Crystal & Functional & Remark & Result \\
\hline
R-3 Ba2BiSbO6(01-12) on Pm-3m BaSnO3(100), fit 3 & r²SCAN+rVV10 & - & shortest interatomic distance across the interface 1.99 Å \\
cubic Ir(111)/cubic Rb$_{2}$SnCl$_{6}$(111) interface & r²SCAN+rVV10 & this method failed a lab check: work of separation & work per unit area to separate the interface into two free surfaces 0.408 J/m^2 \\
1L-PdS$_{2}$/Pt$_{3}$Sn(111) interface & r²SCAN+rVV10 & - & unrelaxed work of separation W$_{sep}$ 1.03 J/m^2; vertical distance between the monolayer and the surface 2.46 Å; work function Φ of the contact 5.12 eV; E$_{vac}$(with sheet) − E$_{vac}$(without sheet) -0.412 eV \\
R-3m B6O(01-12) on P42/nmc HfO2(100) & r²SCAN+rVV10 with HSE06 band edges & - & E$_{v}$(B$_{6}$O) - E$_{v}$(HfO$_{2}$) 2.44 eV; E$_{c}$(B$_{6}$O) - E$_{c}$(HfO$_{2}$) -1.06 eV \\
α-NaFeO2-type KBiS$_{2}$(11$\bar{2}$0)/α-GaF$_{3}$(10$\bar{1}$4) interface & r²SCAN+rVV10 & - & work per unit area to separate the interface into two free surfaces 0.925 J/m^2; shortest interatomic distance across the interface 2.30 Å; interface dipole barrier -3.33 eV \\
PbFCl-type LaSF & r²SCAN+rVV10 & - & magnetic moment per atom 0.00 μB/atom \\
cubic SrSe(100)/orthorhombic Zn$_{2}$SnO$_{4}$(001) [spinel (100)] interface & r²SCAN+rVV10 & - & work per unit area to separate the interface into two free surfaces 1.17 J/m^2; shortest interatomic distance across the interface 2.39 Å; interface dipole barrier -0.0260 eV \\
TiAl(101) on ZrO2(−111) (baddeleyite structure) & r²SCAN+rVV10 & this method failed a lab check: a work of adhesion's change between two substrates & reversible work per unit area to separate the interface into two free surfaces 1.57 J/m^2; metal–substrate work of adhesion W$_{a}$ (not exceeding 2σ_metal) 1.57 J/m^2; contact angle 104 deg \\
Ia-3 Y2O3(110) on F-43m CdSe(110) & r²SCAN+rVV10 with HSE06 band edges & - & E$_{v}$(Y$_{2}$O$_{3}$) - E$_{v}$(CdSe) -1.21 eV; E$_{c}$(Y$_{2}$O$_{3}$) - E$_{c}$(CdSe) 3.07 eV \\
monoclinic InGa$_{3}$N$_{4}$(010) [wurtzite (11-20)]/tetragonal BiOBr(001) interface & r²SCAN+rVV10 & - & work per unit area to separate the interface into two free surfaces 0.527 J/m^2; shortest interatomic distance across the interface 2.73 Å; interface dipole barrier 0.593 eV \\
amorphous AlLaO3 on 4H-SiC & r²SCAN with hybrid band edges & a learned potential made the glass; this method failed a lab check: barrier for electrons & conduction band offset (CBO, AlLaO$_{3}$ minus 4H-SiC) 0.792 eV \\
cubic ZnTe(100)/cubic HgF$_{2}$(100) stack & r²SCAN+rVV10 with HSE06 band edges & - & E$_{v}$(ZnTe) - E$_{v}$(HgF$_{2}$) 2.53 eV; E$_{c}$(ZnTe) - E$_{c}$(HgF$_{2}$) 2.08 eV \\
interface of Al$_{0.25}$Ga$_{0.75}$Sb with GaSb, pseudomorphic on GaSb(001) & HSE06+SOC & - & E$_{c}$(GaSb) - E$_{c}$(Al$_{0.25}$Ga$_{0.75}$Sb) -0.178 eV; E$_{v}$(Al$_{0.25}$Ga$_{0.75}$Sb) - E$_{v}$(GaSb) -0.113 eV; calculated E$_{g}$(Al$_{0.25}$Ga$_{0.75}$Sb) 0.880 eV; calculated E$_{g}$(GaSb) 0.589 eV \\
V(110) in contact with Sr-terminated SrHfO$_{3}$(010) & r²SCAN+rVV10 & - & interface distance d$_{int}$ 2.39 Å \\
W(110) in contact with Ta$_{2}$O$_{5}$(111) & r²SCAN+rVV10 & - & interface distance d$_{int}$ 1.43 Å \\
R-3m AgScO2(01-12) on Pnnm RuAs2(101) & r²SCAN+rVV10 with HSE06 band edges & - & E$_{v}$(AgScO$_{2}$) - E$_{v}$(RuAs$_{2}$) -1.87 eV; E$_{c}$(AgScO$_{2}$) - E$_{c}$(RuAs$_{2}$) 0.652 eV \\